Simulation summary

| Compound | Symmetry | System | Method | Remark | Result |
|---|---|---|---|---|---|
| Ni atom inserted into amorphous AlN | - | q = 0, mean over supercells | DFT-r2SCAN | a learned potential made the glass | Q_Bader(Ni) at the initial minimum of the migration path -0.30 e; M_tot (initial state of migration) 0.0 μ_B; nearest-neighbour distance of Ni in the initial state of migration 1.82 Å; lattice strain energy of the amorphous network before the migration jump 1.02 eV |
| HNMe2 adsorbed on bare tetragonal SrTiO3(001), TiO2-ended | - | adsorbed as the whole molecule, 0.83 per square nanometre | r2SCAN+rVV10 | the real surface's reconstruction is left out | shortest adsorbate–surface N–Ti distance 2.21 Å; largest Δd(C-N) on adsorption 0.017 Å |
| gas-phase dissociative ionization e⁻ + Nb(O)HEt2 → Nb(O)Et2 + H⁺ + 2 e⁻ | - | - | B2GP-PLYP-D3(BJ)//ωB97X-D3(BJ) | not checked against measurements | 0 K thermochemical limit for the reaction 16.60 eV |
| AlN(0001) with 0.75 F per top-layer Al atom | - | Zn atom (in C2H5Zn; bonded to C, and to 3 F of the surface) of reacted ZnEt2 (split into C2H5Zn (on F) and C2H5 (on Al)), adsorbate coverage of 1.00 per nm² | PBEsol ΔSCF on r2SCAN+rVV10 geometries | its lab check passed, but had no case like this; the slab has an unscreened polarization field; the slab's own field lowers the top's lines by roughly 0.55 eV against the substrate's; its calibration, in a metal, may not carry over; other products may be lower | Zn 2p3/2 core ionization energy (relative to the vacuum level of the surface with no adsorbate, calibrated using one experimental peak) 1027.82 eV |
| H-terminated Ge(100)-(2×1) with one H per dimer atom | - | reaction Ge-H* + SiCl4 → Ge-Cl* + SiHCl3 (ligand's swap with surface hydrogen), in-plane supercell area 1.28 nm² | transition-state theory on r2SCAN+rVV10 | not checked against measurements | lg(k/s⁻¹), adsorbed state → TS, at 300 °C -0.9; lg(k/s⁻¹), adsorbed state → TS, at 400 °C 1.0 |
| amorphous In-Ga-Zn-O (In:Ga:Zn = 3:2:1) | - | O atom (bonded to 1 In, 1 Ga and 2 Zn; 3.22 Å from the defect) at interstitial H (charge -1; as a hydroxyl; nearest metals Ga at 2.5 Å, In at 2.6 Å, Zn at 2.6 Å, Zn at 3.0 Å and In at 3.1 Å) | DFT-r2SCAN | such values missed their lab check; a learned potential made the glass; it may ionize in a larger cell; metals trap two of the electrons, and in HSE06 such forms are almost never as stable as charge +1; includes a lasting rearrangement of the glass | ¹⁷O QCC (C_Q) -2.05 MHz; asymmetry parameter of the nuclear quadrupole interaction 0.61 |
| Ti2CN | I41/amd | bound Cl–vacancy pair, with the vacancy on the N site, | RPBE on rescaled r2SCAN geometries | not checked against measurements; the lowest interstitial has a host atom off its site, which may take a high barrier to reach; in the undisturbed crystal it would dissolve less, bind to vacancies much more strongly and perhaps move faster; the small cell strains the interstitial, raising its energy | log10 of the vacancy-to-host-atom ratio at which half of the chlorine is trapped at 100 °C -71.3; log10 of the vacancy-to-host-atom ratio at which half of the chlorine is trapped at 400 °C -39.4; log10 of the vacancy-to-host-atom ratio at which half of the chlorine is trapped at 800 °C -24.5 |
| α-cristobalite SiO2(101) with 4.9 single silanols per nm² | - | band of the Si-O stretch of OH bonded to Si and Zr (one mode per cell) at the reacting site after the step Zr-O-H* + Hf(NMe2)4 → Zr-O-Hf(NMe2)3* + HNMe2 (earlier: ZrCl4 binds at O-H and loses Cl as HCl, then H2O replaces the grafted group's Cl with OH, releasing HCl (three times)), 1.6 nm² cell | r2SCAN+rVV10 | the product may have lower forms | mean length of the bonds involved in the stretch 1.662 Å; longitudinal Cartesian force constant between the bonded atoms 20.5 eV/Å² |
| Zr atom occupying an W site in amorphous Ru46W28N26 | - | averaged over sites | PBEsol on r2SCAN geometries | not checked against measurements; a learned potential made the glass; only 2 sites gave a value | substitution energy with bulk Zr and bulk W as reference states -1.77 eV |
| Ni atom inserted into amorphous La2O3 | - | defect charge +3, energetically preferred site of each cell, arithmetic mean over cells | DFT-r2SCAN | a learned potential made the glass | atoms-in-molecules (AIM) charge on Ni 1.30 e; net spin moment 2.3 μ_B |
| bixbyite scandium oxide | - | Au substitutional on Sc, 24d site, 6-fold O coordination, mean distance 2.12 Å | DD-RSH-CAM | the carriers may be the host's own; a charge may not be stable | max. stable charge state q 2 e |
| reactant adduct in the vapor-phase protolysis step TaI5 + PH3 → Ta(PH2)I4 + HI | - | singlet state | ωB97X-D3(BJ) | - | tantalum–iodine distance for the bond that the reaction cleaves 2.68 Å; MBO of the Ta–I bond that breaks in the reaction 1.16; hydrogen–phosphorus distance for the bond that the reaction cleaves 1.40 Å; MBO of the H–P bond that breaks in the reaction 0.95; distance between the Ta and P atoms that become bonded in the reaction 2.62 Å; tantalum-phosphorus bond order from Mayer analysis for the bond that the reaction forms 0.65 |
| cubic yttrium oxide | Ia-3 | vacancy on the Y sublattice next to a H interstitial, charge -1, spin 1/2, on the Y site with 6 O at a mean 2.28 Å, about C1 symmetry, nucleus: H with 1 O at 0.97 Å, part of the defect, 3.84 Å from the atom with the most spin | r2SCAN on HSE06 geometries | this charge is never the stable one | isotropic hyperfine constant a of the ¹H nucleus 0.00 MHz; ¹H anisotropic hyperfine constant b (A∥ = a + 2b) 1.21 MHz; Voronoi atomic spin population ρ -0.001 electrons |
| diamond cubic silicon | Fd-3m | substitutional Zn dopant next to a F interstitial, net spin moment: 2 μB for charge +1, 1 μB for charge 0 | DFT-HSE06 | the spin is unsure; from an extrapolated curve; such barriers missed their lab check, and real ones can be far lower | classical electron trapping barrier from configuration-coordinate potential energy curves, defect charge +1 before capture 2.36 eV; Marcus barrier for electron capture in charge state +1 1.25 eV; Marcus hole-capture barrier, q = 0 0.02 eV |
| bilayer of GaSe-type Ga2SSe (S-Ga-Ga-Se from the bottom) on H-MoTe2 in AbA CaaC stacking | - | stacking order: bottom → top, anions: uppercase, in-plane lattices: strained to match | rev-vdW-DF2 with spin-orbit coupling | not checked against measurements | K-point valence band edge referenced to the upper vacuum level -4.768 eV; proportion of the valence-band-edge state localised in layer 1 from the bottom 100 %; proportion of the valence-band-edge state localised in layer 2 from the bottom 0.00 %; conduction band minimum at K relative to the top vacuum level -3.942 eV; layer-projected weight of the conduction band minimum (CBM) on layer 1 from the bottom 100 %; layer-projected weight of the conduction band minimum (CBM) on layer 2 from the bottom 0.00 % |
| bare (111)-oriented rhodium surface | - | ordered monolayer of the alkyne C8H6 (R-C≡CH → RCC* + ½ H2, R = phenyl), coverage 4.6 molecules nm⁻², 2 per surface cell | r2SCAN+rVV10 on rev-vdW-DF2 geometries | not checked against measurements | energy of reaction per attached molecule starting from the unfunctionalised substrate and the gas (negative if downhill) -2.51 eV; substrate work function before coating 5.25 eV |
| Al3Hf | I4/mmm | free-standing wire, 0.97 nm across and running along [110],, D022, Al18Hf6 per repeat unit (24 atoms), T = 300 K, conduction along the nanowire axis | PBEsol on rescaled r2SCAN geometries | not checked against measurements | ballistic conductance at E − EF = -0.2 eV 2.74 G₀; ballistic conductance at E − EF = -0.1 eV 3.79 G₀; ballistic conductance at E − EF = +0.1 eV 4.87 G₀; ballistic conductance at E − EF = +0.2 eV 3.98 G₀ |
| aqueous oxidation of the Si-Si bond of SiH(OSiH3)(SiH3)-SiH3 (a cluster model of silicon's native oxide) by peracetic acid with HF | - | 3 extra waters included explicitly, relative to the preassociated etchant at 1 M, multistep oxidation path | r2SCAN-D4/SMD//B3LYP-D4 | this method missed its lab check | ΔGRC relative to isolated reactants (T = 25 °C) 24.9 kJ mol⁻¹; Gibbs free energy of the first transition state (Si-O bond formation and 3 H transfers) relative to the separated reactants at 25 °C 72.1 kJ mol⁻¹; G_rel of the intermediate (adduct, 25 °C, separated reactants as reference) 63.5 kJ mol⁻¹; second transition-state free energy at 25 °C for silicon–oxygen bond formation with hydrogen transfer and cleavage of the Si–Si and O–O bonds, referenced to infinitely separated reactants 55.5 kJ mol⁻¹; G(product complex) − G(separated reactants) at 25 °C -491.1 kJ mol⁻¹ |
| RhCl(CO)2 on MnP-type RhSi(011) (axes b < a < c), Si termination, precovered with 7.6 I per nm² | - | slab cell with a surface area of 1.58 nm² | RPBE//rev-vdW-DF2 | the same calculation in rev-vdW-DF2 missed its lab check on clean surfaces | adsorption energy ΔE_ads (exothermic negative) -0.32 eV |
| reaction of SiH2ClF with HF to form SiH2F2 and HCl in the gas phase | - | - | ωB97X-D3(BJ) | - | length of the new silicon–fluorine bond in the first reaction product 1.59 Å; Mayer bond order of the new Si-F bond in the first product 1.12; Hirshfeld charge q(Si) in the first product 0.53 e; r(H–Cl) for the bond formed in the second product 1.28 Å; Mayer bond index for the H-Cl bond formed in the second product 0.99 |
| bare (111)-oriented palladium surface | - | surface Pd atom (bonded to 9 Pd, and to Ti of the adsorbate; 0.1 Å above the adsorbate-free surface's top heavy atom) beside the adsorbed product of the step Ti(NMe2)4 → Ti(NMe2)3* + NMe2*, adsorbate coverage of 0.95 per nm² | r2SCAN+rVV10 | the product may have lower forms | shortest Pd–Pd bond length 2.73 Å; longest Pd-Pd bond distance 2.83 Å; Pd(surface)-Ti(adsorbate) bond distance 2.43 Å |
| zinc-blende GaAs | F-43m | N on As's site next to a vacancy of As, net spin 1 μB at charge 0 and 0 μB at charge -1, in a metastable form at charge 0 | HSE06 + one-dimensional multiphonon theory | one charge is never the lowest (negative U); one vibration describes it poorly; from an extrapolated curve; near or past the s-wave limit, so it only shows fast capture; such values missed their lab check badly, and real capture can be far faster | direct multiphonon-emission cross section for valence-band hole capture at 300 K, q = -1 6.4e-14 cm²; direct multiphonon-emission cross section for valence-band hole capture at 150 K, q = -1 6.6e-14 cm²; direct multiphonon-emission cross section for valence-band hole capture at 450 K, q = -1 5.5e-14 cm²; hole capture coefficient Cp at 300 K by direct multiphonon capture, initial charge state -1 9.9e-07 cm³/s; Ea of the hole-capture cross-section σp(T) around 300 K (initial charge state q = -1) -0.01 eV |
| IGZO | P2/m | Li substitutional on Zn next to a Li substitutional on Zn, ordered cations, spin moment of 1 μB in the +1 charge state and 0 μB in the 0 charge state | DD-r2SCAN | such barriers missed their lab check, and real ones can be far lower | classical electron trapping barrier from configuration-coordinate potential energy curves, defect charge +1 before capture 0.73 eV |
| polar orthorhombic (Pca21) ZrO2 with Sc on 12.5% of the cation sites and compensating vacancies on 3.12% of the O sites | - | (001) film at -2% biaxial strain, one quasi-random Zr28Sc4O62 cell, single domain, axis 1 the long one and 3 along the polarization as counted from fluorite | DFT-r2SCAN | not checked against measurements; the polar phase is strongly distorted | elastic stiffness C44 65 GPa; elastic stiffness C55 58 GPa; elastic stiffness C66 97 GPa |